{"formula": "β-Si3N4(0001) with 6.0 NH2 and 6.0 NH per nm², then modified (NH2 replaced by Cl: 0.7 per nm²)", "case": "recoil ejection of Cl from the surface, chlorine at a depth of 0.48 Å from the slab's highest atom, attached through 1 Cl–Si bond, recoiling perpendicularly outward, 0 K, 1.50 nm² cell", "xc": "r2SCAN+rVV10 on r2SCAN geometries", "remark": "not checked against measurements", "single-point removal energy of neutral Cl with no geometry optimization [eV]": 5.07}